Simulation summary

When lone zinc atom on a free-standing one-layer 1H-WS2 membrane with one vacant S column (two S atoms missing) is calculated with RPBE on r2SCAN+rVV10 geometries (remark: the same calculation in r2SCAN+rVV10 missed its lab check), the adsorption energy at the most stable site, relative to the isolated atom (positive = bound) is -0.14 eV, the penetration transition-state energy vs. free atom is 4.53 eV, the energy of the lowest-energy site referenced to the adatom on the pristine sheet is 0.02 eV and the ΔE_TS for passing through the sheet (ref. adatom on pristine sheet) is 4.40 eV.